Simulation summary

crystal, symmetry, method, electronic density of states at the Fermi level N(EF) [per eV per atom]
LaY2Mg9, R-3m, r²SCAN, 0.80
Y2PtN2, I4/mmm, r²SCAN, 0.052
TiNb₃, P4/mmm, r²SCAN, 1.47
half-Heusler MnPdSb, F4̄3m, r²SCAN, 0.30
Sc₃Pd₂Al, P4/mmm, r²SCAN, 0.68
La₂CoIn, P4/mmm, r²SCAN, 0.62
NiAu, P4/nmm, r²SCAN, 0.67
MgIn₅Sn, P4/mmm, r²SCAN, 0.41
CuAgAu₁₄, Amm2, r²SCAN, 0.22
Au₆Sn₂Si, P2₁/c, r²SCAN, 0.36
BiSc₆Te₅, C2/m, r2SCAN+rVV10, 0.67
MnCo3Ga2, P-3m1, r²SCAN, 0.59